Calculated properties

## NiCo2Ti3(PO4)6 (space group R3)
r2SCAN+U results
m_e* (∥ ab): 39 m₀
m_e* along c: 14 m₀

## monoclinic MnScInSe3 (space group P21/m, monoclinic)
r2SCAN+rVV10 results
effective mass m_n* for electrons 13° away from the c axis: 0.80 m₀
effective mass of electrons along the crystallographic b axis: 0.84 m₀
m_e* at 13° from the (100) plane normal: 1.4 m₀

## monoclinic CoCl2·2H2O (space group C2/m, monoclinic)
r2SCAN+U+rVV10 results
m_e* along c: 41 m₀

## triclinic Ac2BiIrO8 (space group P-1, triclinic)
r2SCAN results
effective electron mass at 25° to the [11−1] direction: 18 m₀
m_e* at 24° from the (100) plane normal: 30 m₀
effective electron mass at 14° to the [011] direction: 46 m₀

## orthorhombic Sr2ZnBiSb (space group Cmc21, orthorhombic)
r2SCAN+rVV10 results
m_e* along c: 0.12 m₀
effective mass of electrons along the crystallographic b axis: 0.13 m₀
effective mass of electrons along the crystallographic a axis: 0.14 m₀

## tetragonal BiAl2Te4 (space group P4/nnc, tetragonal)
r2SCAN+rVV10 results
m_e* (∥ ab): 1.1 m₀
m_e* along c: 0.99 m₀

## rhombohedral Rb2Os3TaO12 (space group R-3m, rhombohedral)
r2SCAN results
m_e* (∥ ab): 7.6 m₀
m_e* along c: 24 m₀

## orthorhombic Lu3B5O12 (space group Pmna, orthorhombic)
r2SCAN results
effective mass of electrons along the crystallographic a axis: 0.99 m₀
effective mass of electrons along the crystallographic b axis: 1.2 m₀
m_e* along c: 1.2 m₀

## orthorhombic CaHoCuSe3 (space group Cmcm, orthorhombic)
r2SCAN results
effective mass of electrons along the crystallographic a axis: 0.35 m₀
m_e* along c: 1.1 m₀
effective mass of electrons along the crystallographic b axis: 1.4 m₀

## monoclinic Li5CuSe3 (space group C2/c, monoclinic)
r2SCAN results
effective mass m_n* for electrons 4° away from the c axis: 0.21 m₀
effective mass of electrons along the crystallographic b axis: 0.32 m₀
m_e* at 4° from the (100) plane normal: 0.35 m₀

## monoclinic CaVO3 (space group C2/c, monoclinic)
r2SCAN+U results
effective mass of electrons along the crystallographic b axis: 0.42 m₀
m_e* along c: 0.43 m₀

## tetragonal RbMgP (space group P4/nmm, tetragonal)
r2SCAN+rVV10 results
m_e* (∥ ab): 0.29 m₀
m_e* along c: 0.49 m₀

## orthorhombic Na4Au2AsP (space group Amm2, orthorhombic)
r2SCAN results
effective mass of electrons along the crystallographic a axis: 0.078 m₀
effective mass of electrons along the crystallographic b axis: 0.52 m₀
m_e* along c: 0.71 m₀

## Mg3NiCl8 (space group R-3m)
r2SCAN+U+rVV10 results
m_e* (∥ ab): 4.4 m₀
m_e* along c: 6.7 m₀

## orthorhombic Rb5VO4F2 (space group Amm2, orthorhombic)
r2SCAN results
effective mass of electrons along the crystallographic b axis: 0.66 m₀
m_e* along c: 0.68 m₀
effective mass of electrons along the crystallographic a axis: 0.86 m₀

## monoclinic Tl2Pb2O3 (space group C2/c, monoclinic)
r2SCAN results
electron effective mass perpendicular to the ab plane: 0.25 m₀
effective mass of electrons along the crystallographic b axis: 0.49 m₀
effective mass of electrons along the crystallographic a axis: 1.5 m₀

## orthorhombic Ca3PdP2 (space group Pnma, orthorhombic)
r2SCAN results
effective mass of electrons along the crystallographic b axis: 0.93 m₀
m_e* along c: 0.93 m₀
effective mass of electrons along the crystallographic a axis: 1.4 m₀

## monoclinic BaSr2Cr2O8 (space group C2, monoclinic)
r2SCAN+U results
effective mass of electrons along the crystallographic a axis: 5.8 m₀
effective mass of electrons along the crystallographic b axis: 11 m₀
electron effective mass perpendicular to the ab plane: 13 m₀

## hexagonal Ca3(BO3)As (space group P63/mmc, hexagonal)
r2SCAN results
m_e* (∥ ab): 0.39 m₀
m_e* along c: 0.95 m₀

## KCu2RuBr8 (space group P-1)
r2SCAN+rVV10 results
effective mass of electrons along the crystallographic a axis: 0.85 m₀
effective mass m_n* for electrons 11° away from the c axis: 11 m₀
m_e* at 6° from the (010) plane normal: 34 m₀

## Na2PdRh2Se6 (space group C2/m)
r2SCAN results
m_e* at 6° from the (100) plane normal: 0.49 m₀
effective mass m_n* for electrons 6° away from the c axis: 0.53 m₀
effective mass of electrons along the crystallographic b axis: 0.55 m₀

## tetragonal Ca4Sb2S (space group I-42d, tetragonal)
r2SCAN+rVV10 results
m_e* (∥ ab): 3.6 m₀
m_e* along c: 0.39 m₀

## orthorhombic Rb3VS4 (space group Pnma, orthorhombic)
r2SCAN+rVV10 results
effective mass of electrons along the crystallographic a axis: 2.1 m₀
m_e* along c: 3.7 m₀
effective mass of electrons along the crystallographic b axis: 4.0 m₀

## triclinic C12H16FeN6O2S2 (space group P-1, triclinic)
r2SCAN+rVV10 results
effective electron mass at 15° to the [110] direction: 1.0 m₀
conduction-band effective mass at 22° from the a axis: 3.3 m₀

## Cs2RbEuCl6 (space group R-3m)
r2SCAN+rVV10 results
m_e* (∥ ab): 25 m₀
m_e* along c: 18 m₀

## BiCrTeO6 (space group P-31c)
r2SCAN+U results
m_e* (∥ ab): 0.99 m₀
m_e* along c: 0.71 m₀

## tetragonal SrSiN2 (space group I-42d, tetragonal)
r2SCAN results
m_e* (∥ ab): 1.5 m₀
m_e* along c: 1.1 m₀

## rhombohedral HfTa(PO4)3 (space group R3c, rhombohedral)
r2SCAN results
m_e* (∥ ab): 3.4 m₀
m_e* along c: 2.9 m₀

## monoclinic C6H9N2O5P (space group Cc, monoclinic)
r2SCAN+rVV10 results
effective mass of electrons along the crystallographic a axis: 5.5 m₀
electron effective mass perpendicular to the ab plane: 12 m₀

## C21H12 (space group R3c)
r2SCAN+rVV10 results
m_e* (∥ ab): 9.5 m₀
m_e* along c: 1.9 m₀

## monoclinic Nb2Ir2GeSi (space group Pm, monoclinic)
r2SCAN results
electron effective mass along [101]: 0.25 m₀
effective mass of electrons along the crystallographic b axis: 0.29 m₀
electron effective mass along [10−1]: 0.29 m₀

## monoclinic LiYbW2O8 (space group P2/c, monoclinic)
r2SCAN results
m_e* along c: 19 m₀